formula, symmetry, system, experiment, method, remark, result
Chevrel LiMo₆Se₈, -, -, -, r2SCAN, -, energy of formation -0.69 eV/atom
tetragonal NaBH₄, P4₂/nmc, -, NaBH4 (Fm-3m): formation enthalpy -189 kJ/mol (298 K), r²SCAN+rVV10, -, energy of formation -0.39 eV/atom
orthorhombic CsLu₂Cu₃Se₅, Cmcm, -, -, r²SCAN+rVV10, -, bulk modulus 57 GPa
orthorhombic Fe₃PbGe₂, Cmmm, -, -, r2SCAN, -, net moment 0.00 μB/atom
tetragonal Ca₃BN₃, P4/mmm, -, -, diffusion Monte Carlo on cohesion (with LDA's fixed nodes), -, cohesive energy by diffusion Monte Carlo 4.89 eV per atom
NaPt3O6, Cmmm, (021) surface, -, r2SCAN, -, work function 5.87 eV
orthorhombic Ni₅Zn₃, Cmmm, -, -, r2SCAN, -, calculated band gap 0.00 eV
tetragonal Ta₂Si, I4/mcm, -, -, r2SCAN, -, shear modulus 125 GPa; Young's modulus 317 GPa
NbVB3, Cmcm, -, -, r2SCAN, -, net moment 0.00 μB/atom
monoclinic AlNbO₄, -, -, -, AFQMC on the volume (with the RPA's size correction and r²SCAN's curve), -, volume by AFQMC 11.78 Å³ per atom; bulk modulus by AFQMC 172.8 GPa
RbBa4Sb3O, I4/mcm, -, -, r2SCAN, -, net moment 0.00 μB/atom
monoclinic CaFe₃Si₄O₁₂, C2, -, -, r²SCAN+U, -, density 3.80 g/cm³; energy above competing phases 7 meV/atom
hexagonal Zr₂VMn₃, P6₃/mmc, -, -, r2SCAN, the magnetic order is undecided, largest atomic moment 2.99 μB; magnetisation 0.47 T; size of the spin polarisation at Fermi level 22 %
Sc7Ge2Te2, Imm2, -, -, PBEsol, -, calculated band gap 0.00 eV
1201-type TlSr₂CuO₅(210) surface, -, -, -, r2SCAN, -, surface energy 0.97 J/m2
MgBeSe2, I-42d, -, -, r²SCAN+rVV10, -, energy of formation -1.16 eV/atom